First-principles data

Formula  Space group  Theory  Remark  Result
TaRh intermetallic  P4/nmm, tetragonal  r²SCAN-L  doubtful  average electron speed at the Fermi level 3.621 10⁵ m/s
MgInSnBi intermetallic  P4mm, tetragonal  DFT-PBEsol  doubtful  average electron speed at the Fermi level 8.671 10⁵ m/s
MoAl intermetallic  Fd-3m, cubic  v2-sregTM  doubtful  average electron speed at the Fermi level 4.443 10⁵ m/s
Ni3In intermetallic  I4/mmm, tetragonal  DFT-PBEsol  -  average electron speed at the Fermi level 1.878 10⁵ m/s; modulus of rigidity (Hill average) 58.81 GPa; E_VRH 159.0 GPa; elastic constant C11 232.4 GPa; elastic constant C12 137.7 GPa; elastic constant C13 164.6 GPa
CaPb  P4/mmm  DFT-PBEsol  doubtful  average electron speed at the Fermi level 9.253 10⁵ m/s
Pd2InAl intermetallic  P4/mmm, tetragonal  MVS  doubtful  average electron speed at the Fermi level 8.599 10⁵ m/s
Zr3Au intermetallic  P4/mmm, tetragonal  r²SCAN+SOC  doubtful  average electron speed at the Fermi level 2.828 10⁵ m/s
HgBi2  P-3m1  DFT-HSE06  doubtful  average electron speed at the Fermi level 7.310 10⁵ m/s
InSn2 intermetallic  I4/mmm, tetragonal  LDA+SOC  doubtful  average electron speed at the Fermi level 10.22 10⁵ m/s
RuPt3 intermetallic  P4/mmm, tetragonal  DFT (LDA)  -  average electron speed at the Fermi level 3.929 10⁵ m/s
SrCaNiZn intermetallic  R3m, rhombohedral  MS0  doubtful  average electron speed at the Fermi level 4.392 10⁵ m/s
B2 YbIr  -  r²SCAN+SOC  -  average electron speed at the Fermi level 0.807 10⁵ m/s
neptunium  P4/nmm, tetragonal  r²SCAN+SOC  doubtful  average electron speed at the Fermi level 1.872 10⁵ m/s
Mg3Ga intermetallic  P-6m2, hexagonal  DFT-PBEsol  doubtful  average electron speed at the Fermi level 9.802 10⁵ m/s
Nb2RhCo intermetallic  P4/mmm, tetragonal  DFT-HSE06  doubtful  average electron speed at the Fermi level 5.106 10⁵ m/s
Zn3Al  P4/mmm  DFT (LDA)  doubtful  average electron speed at the Fermi level 11.85 10⁵ m/s
ZrPo  P63/mmc  DFT-HSE06  doubtful  average electron speed at the Fermi level 4.631 10⁵ m/s
tin germanide (SnGe)  C2/m, monoclinic  DFT-r2SCAN  doubtful  average electron speed at the Fermi level 9.167 10⁵ m/s
cobalt zinc silicide (Co2ZnSi)  Fm-3m, cubic  r²SCAN+rVV10  -  average electron speed at the Fermi level 2.692 10⁵ m/s
BaBi3  Pm-3m  DFT-PBEsol  doubtful  average electron speed at the Fermi level 7.301 10⁵ m/s
BaSrPtZn  R3m  DFT-r2SCAN  doubtful  average electron speed at the Fermi level 3.404 10⁵ m/s
La2IrAg  R-3m  HISS  -  average electron speed at the Fermi level 4.866 10⁵ m/s
TiTaWAl intermetallic  F-43m, cubic  rMS-RPBEl  -  average electron speed at the Fermi level 1.993 10⁵ m/s
tetragonal cerium dicarbide  -  MS1  -  average electron speed at the Fermi level 1.876 10⁵ m/s
Zr2PdGa intermetallic  P4/mmm, tetragonal  WC  doubtful  average electron speed at the Fermi level 3.795 10⁵ m/s
indium telluride (In3Te)  P4/mmm, tetragonal  BLYP  -  average electron speed at the Fermi level 9.069 10⁵ m/s
L12 MnPd3  Pm-3m  MVS  doubtful  average electron speed at the Fermi level 3.645 10⁵ m/s
cadmium antimonide (CdSb2)  P-3m1, trigonal  DFT-HSE06  doubtful  average electron speed at the Fermi level 9.342 10⁵ m/s
Nb3In intermetallic  P4/mmm, tetragonal  optB86b-vdW  doubtful  average electron speed at the Fermi level 3.110 10⁵ m/s
MgSc2Co  P4/mmm  DFT-r2SCAN  doubtful  average electron speed at the Fermi level 4.592 10⁵ m/s
Ba2PtGa intermetallic  R3m, rhombohedral  DFT-HSE06  doubtful  average electron speed at the Fermi level 2.922 10⁵ m/s
BaPt3 intermetallic  R-3m, rhombohedral  r²SCAN+SOC  doubtful  average electron speed at the Fermi level 4.977 10⁵ m/s